Calculated properties

HSE12s gives the (001) surface plane of titanium molybdenum carbide Ti3MoC3 (Cmcm, no. 63) (6.4-Å-thick slab) a density of states N(E) averaged over approximately E_F ± 0.2 eV of 0.285 states/eV per atom. DFT (LDA) predicts that intermetallic CrRh3 (P63/mmc, no. 194) has a density of states N(E) averaged over approximately E_F ± 0.2 eV of 1.108 states/eV per atom, a degree of spin polarisation around E_F of 15.01 % and a maximum local spin moment of 0.393 μB. rVV10 gives the platinum vanadium telluride PtV2Te6 (C2/m, no. 12) a density of states N(E) averaged over approximately E_F ± 0.2 eV of 0.678 states/eV per atom, a degree of spin polarisation around E_F of 52.67 %, a G_VRH of 16.94 GPa, a Young's modulus E in the Hill approximation of 44.18 GPa, a maximum local spin moment of 1.447 μB and a polycrystalline Poisson's ratio ν (Hill average) of 0.304. DFT (r2SCAN) predicts that the (101) surface plane of intermetallic Mg4FeRh5 (P4/mmm, no. 123) (6.0-Å-thick slab) has a density of states N(E) averaged over approximately E_F ± 0.2 eV of 0.616 states/eV per atom, a degree of spin polarisation around E_F of -38.39 % and a maximum local spin moment of 3.496 μB. WC predicts that intermetallic NbNi2 (Cmcm, no. 63) has a density of states N(E) averaged over approximately E_F ± 0.2 eV of 0.699 states/eV per atom. DFT-PBEsol predicts that the (11-20) surface plane of chromium aluminum carbide (R3m, no. 160) (8.4-Å-thick slab) has a density of states N(E) averaged over approximately E_F ± 0.2 eV of 0.756 states/eV per atom, a degree of spin polarisation around E_F of 23.13 % and a maximum local spin moment of 1.891 μB. hybrid DFT (HSE06) gives a film, in (110) orientation, of intermetallic RuIr8 (approx. thickness: 12 Å, orientation: {100} (parent cubic basis)) a density of states N(E) averaged over approximately E_F ± 0.2 eV of 0.759 states/eV per atom. WC predicts that the (11-20) surface plane of intermetallic Ru2RhCoAl4 (R3m, no. 160) (4.2-Å-thick slab) has a density of states N(E) averaged over approximately E_F ± 0.2 eV of 0.914 states/eV per atom, a degree of spin polarisation around E_F of -31.69 % and a maximum local spin moment of 1.321 μB.